First-principles data

- Sc2Te5O13 (P-1): r²SCAN+D4 net magnetic moment 0.00 μB per atom
- K2FeC4O4 (Fddd): r²SCAN net magnetic moment 0.00 μB per atom
- SrGa2O4 (P21): r²SCAN net magnetic moment 0.00 μB per atom
- Be8Sn7CAs12P4 (P1): r²SCANh net magnetic moment 0.00 μB per atom